First-principles data

Formula  System  Theory  Remark  Enthalpy at 298 K relative to the separated reactants [kJ/mol]
the reactant complex of the gas-phase protolysis SnCl2 + CH3CH(CH3)OH → Sn(CH3CH(CH3)O)Cl + HCl  singlet  PBE0-D3(BJ)//ωB97X-D3(BJ)  not checked against measurements  -77.6